The (112̄0) face of Ba₂OS [P3m1] (9.2 Å thick layer) was studied in LDA, where its electron affinity equals 2.12 eV. The (112̄0) face of CuPt-ordered Ga₂PAs (5.8 Å thick layer) was studied in PBEsol, where its electron affinity equals 5.03 eV.